DFT results

With r2SCAN, we obtain for the potassium yttrium sulfide KYS2 (R-3m) (+2% biaxial strain in the (11-20) plane) a c-axis length of 22.38 Å, a ρ_calc of 2.991 g/cm³, an average distance from each atom to its closest neighbor of 2.884 Å, a minimum first-shell distance around K of 3.228 Å, a longest K–neighbour distance in the first coordination sphere of 3.273 Å and an ε⊥ (normal to the (11-20) plane) of -0.958 %. Experiment gives unstrained KYS2 (α-NaFeO2 type, R-3m) a = 4.022, c = 21.85 Å.
Calculations on trigonal Se (+0.8% biaxial strain in the (11-20) plane) with r²SCAN+D3(BJ) yield a c-axis length of 5.062 Å, a ρ_calc of 4.830 g/cm³, an average distance from each atom to its closest neighbor of 2.386 Å, a minimum first-shell distance around Se of 2.385 Å, a longest Se–neighbour distance in the first coordination sphere of 2.387 Å and an ε⊥ (normal to the (11-20) plane) of -1.045 %. When unstrained Se (α, blue, hexagonal, P3121) is measured, the density is 4.79 g/cm³ (293 K). When unstrained Se (γ, P3121) is measured, a = 4.36, c = 4.96 Å.